Computed values

formula & symmetry & system & functional & result \\
\hline
BFN & P4/mmm & -1.5% biaxial strain in the (001) plane & PBE & a-axis length 3.979 Å; c lattice constant 8.624 Å; calculated density 6.316 g/cm³; mean nearest-neighbour (NN) spacing 2.152 Å; d_min(Nb–first shell) 1.984 Å; maximum first-shell Nb–neighbour separation r_max 1.990 Å \\
aluminum nitride & P-6m2 & - & r2SCAN & relative energy vs. the wurtzite polymorph 884.8 meV atom⁻¹ \\